r²SCAN predicts that Li2Cu2O3 (space group Cmcm) (remark: the magnetic order is undecided) has a largest local moment of 0.76 μ_B, a spontaneous magnetization of 0.23 T, an unsigned degree of spin polarisation at EF of 82 % and a FM stabilisation energy against the most favourable competing order of 1 meV per magnetic atom.
r²SCAN predicts that Ca2Cu2Te3 (space group R-3m, rhombohedral) has a cell volume per atom of 26.2 Å3/atom.